Calculated properties

At the r²SCAN+rVV10 level, the ligand transfer F* + Hacac → acac* + HF, which hands acac to a top Sr atom (originally bonded to 7 F) on SrF₂ surface with (111) orientation (1.29 nm² cell) shows a bond length of the newly formed O–Sr bond in the product state of 2.78 Å.